Computed values

| crystal | case | method | remark | result |
|---|---|---|---|---|
| alpha-quartz germanium oxide | Zr(i) diffusion, path: the lowest for long-range travel along one line, charge +2 | r²SCAN | not checked against measurements | lowest principal value of the saddle's elastic dipole less the ground state's orientation average (positive if it expands the crystal) -4.5 eV; middle principal value of the saddle's elastic dipole less the ground state's orientation average (positive if it expands the crystal) 1.9 eV; highest principal value of the saddle's elastic dipole less the ground state's orientation average (positive if it expands the crystal) 5.5 eV |
| fluorinated α-Al2O3(0001) with 15.3 F/nm² | ligand transfer F* + GaCl3 → Cl* + GaFCl2, which hands Cl to a top Al atom (originally bonded to 3 O and 3 F), 1.37 nm² cell | r²SCAN+rVV10 | not checked against measurements | adsorption energy before reaction (negative if bound) -0.39 eV; reaction energy (from the separated reactants to the separated products, in the surface's lowest form found) 1.50 eV |